Computed values

We ran B3LYP-D4/C-PCM with no outer waters on aqueous [Mn(C2H5NO2)(OH)(H2O)4]²⁺ (octahedral, quintet, ligand bound by 1 carboxyl O, protonated at amine N; ligand, in any protonation state: glycinate) and found that its Mn–O_carboxyl bond distance is 1.943 Å, its length of the Mn–O(H) bond is 1.802 Å, its minimum Mn–O(H2O) bond distance is 2.088 Å and its largest Mn–O_w bond distance is 2.173 Å.